First-principles data

(P3N3Br6)(Br2) (Cm)
functional: r2SCAN+D4
net magnetic moment: 0.0 μB per atom